Computed values

Formula & Case & Functional & Isotropic ¹³C hyperfine coupling constant [MHz] & Axial component b of the carbon-13 hyperfine tensor (A∥ = a + 2b) [MHz] & net unpaired spin inside the atomic Voronoi polyhedron [electrons] \\
\hline
4H-SiC & O–B complex (O_i–B_Si), 4H polytype, charge 0, spin 1/2, on the hexagonal site of Si, about C1 symmetry, nucleus: C with 3 Si at 1.82 to 1.86 Å, with the most spin & PBEsol on HSE06 geometries & 68.5 & 55.5 & 0.596 \\